Calculated properties

r2SCAN+rVV10 predicts that Fd-3m CoAl2O4(100) on Fm-3m MgO(100) has a separation work of 1.52 J/m², a shortest interfacial contact distance of 1.81 Å and an interface dipole of 2.20 eV.
r2SCAN+rVV10 with HSE06 band edges predicts that monoclinic YTaO4(010) grown on orthorhombic La3TaO7(110) has a valence-band edge of the film above that of the substrate of -2.21 eV and a conduction-band edge of the film above that of the substrate of -1.51 eV.
r2SCAN with HSE06 band edges predicts that the Mg3Bi–a-SiO2 interface (remark: a learned potential made the glass; doubtful) has a ΦBp of 5.95 eV.
r2SCAN+D4 gives Bi2SeS2 (R-3m) a magnetization M of 0.00 μ_B/atom.